D03 Fe3Ga [Fm-3m] by r2SCAN → enthalpy of formation -0.06 eV per atom
Sc3Bi2Te [C2/m] by r2SCAN+rVV10 → enthalpy of formation -1.02 eV per atom
Tb7Cu3Te12 [P1] by r2SCAN+rVV10 → enthalpy of formation -1.34 eV per atom
Ag3Al4 [C2/m] by r2SCAN → enthalpy of formation 0.04 eV per atom
SrGa2Sb2O7 [R32] by HSE06 → enthalpy of formation -1.89 eV per atom
Y3Zr2Sb3 [P63/mcm] by r2SCAN → enthalpy of formation -1.02 eV per atom
Zr2As3Se [P4mm] by r2SCAN → enthalpy of formation -1.08 eV per atom
shandite-type Co3In2S2 by r2SCAN → enthalpy of formation -0.33 eV per atom
Pb7TiO16 [Immm] by HSE06 → enthalpy of formation -1.03 eV per atom
Y3Cu4Si4 [Immm] by r2SCAN+rVV10 → enthalpy of formation -0.69 eV per atom
CsSbO3 [R-3] by HSE06+D3 → enthalpy of formation -1.64 eV per atom
SrSn3S4 [Pm] by r2SCAN → enthalpy of formation -0.95 eV per atom
Y3Ru [Pnma] by PBEsol → enthalpy of formation -0.28 eV per atom
CuIn3Se5 [P1] by r2SCAN+rVV10 → enthalpy of formation -0.61 eV per atom
La4Pt3Zn [Pmm2] by r2SCAN → enthalpy of formation -1.03 eV per atom
Ta2Nb2C3 [C2/m] by r2SCAN → enthalpy of formation -0.70 eV per atom